Simulation summary

| compound | space group | case | method | remark | result |
|---|---|---|---|---|---|
| Y3Pt2Zn9 | C2/m | neutral V_Zn (8-fold site), 28-atom cell | DFT (r2SCAN) | - | density of states within about 0.4 eV of the Fermi level 0.465 states/eV per atom |
| Na2CuAs | Cmcm | neutral Na vacancy, 32-atom cell, from the pure elements | DFT (PBEsol) | - | defect formation energy 1.54 eV |
| SrBe2PAs | I4mm | - | DFT (PBEsol) | - | hole mass (harmonic mean over directions) 0.171 m_e; shear modulus (Hill average) 37.26 GPa; Young's modulus (Hill average) 95.07 GPa; elastic constant C11 172.8 GPa; elastic constant C12 11.85 GPa |
| ZrSbSe | Immm | - | DFT (r2SCAN) | - | bulk modulus 83 GPa |
| La2VIr4Si3 | P-4m2 | Ge_Si (5-fold site), 1 in 9 | DFT (PBEsol) | doubtful: it relaxed to a cell whose proportions differ from the given one's by over 8% | substitution energy 0.69 eV |
| CrIr | P4/mmm | (1 0 1) surface plane, 8.6 Å film | HISS | doubtful: it includes the strain energy of another functional's geometry | surface energy 2.91 J/m² |
| ordered Li3As0.5Sb0.5 | P-6m2 | neutral V_Li (next to 3 Sb), 24-atom cell | hybrid DFT (HSE06) | doubtful | net spin moment of the cell 0.000 μB; largest spin moment on one atom 0.000 μB |
| scheelite-type BaWO4 | I41/a | - | hybrid DFT (HSE06) | - | calculated widest gap near the Fermi level 6.277 eV; calculated gap between filled and empty levels 6.277 eV |
| Sb6Se2Te7 | Cm | sheet, 2 layers | HSE06+D3 | - | calculated band gap 0.72 eV |
| ordered Sn0.25Ge0.75Se0.125Te0.875 | P1 | neutral Sn_i, 32-atom cell, from the pure elements | MACE-MPA-0 (machine-learned potential) | - | defect formation energy 1.33 eV |
| LaPtSbO6 | P312 | (11-20) surface plane, 5.3 Å film | hybrid DFT (HSE06) | - | ionization potential 7.17 eV |
| Cu7Zn | Fm-3m | neutral C_i, 32-atom cell | DFT (PBEsol) | - | density of states within about 0.4 eV of the Fermi level 0.300 states/eV per atom |
| RuRh | P-3m1 | (10-10) surface plane, 9.3 Å film | DFT (PBEsol) | - | calculated band gap 0.00 eV |
| Zr4C3P | P6_3/mmc | - | HSEsol | - | density of states within about 0.4 eV of the Fermi level 0.159 states/eV per atom |
| GeS | - | In substituting for Ge in a sheet, 1 in 16 | hybrid DFT (HSE06) | doubtful | electron affinity 4.89 eV |
| YScSi3Ge3 | C2/m | - | DFT (r2SCAN) | - | energy of formation -0.36 eV per atom |